First-principles data

Al(EtCp)Cl2 adsorbed on Al/Ni-terminated NiAl(110) by detailed balance with unit sticking on optB88-vdW//rev-vdW-DF2 (remark: the same calculation in rev-vdW-DF2 missed its lab check on binding energies) → log10 of the rate constant for desorption in s⁻¹ at 200 °C -1.7, log10 of the rate constant for desorption in s⁻¹ at 300 °C 1.6, log10 of the rate constant for desorption in s⁻¹ at 400 °C 3.9